Simulation summary

Formula & Method & Remark & E_b per atom at 1 ML vs. free atoms (positive = bound) [eV] & Energy per film atom to move the first monolayer from on top of the substrate to just below its top layer [eV] \\
\hline
fully strained (unrelaxed in-plane) epitaxial Pd layer on Au(110) & r2SCAN+rVV10 & this method missed its lab check on wetting & 4.29 & -0.26 \\